Li2HgSiSe4 (space group I-4) by r2SCAN+rVV10 => cell volume per atom 24.0 Å³ per atom